Calculated properties

When a two-dimensional structure of AlGa3N4 is calculated with hybrid DFT (HSE06) (remark: doubtful: it includes the strain energy of another functional's geometry), the energy of mixing from AlN and GaN as such sheets is 2.005 meV/atom.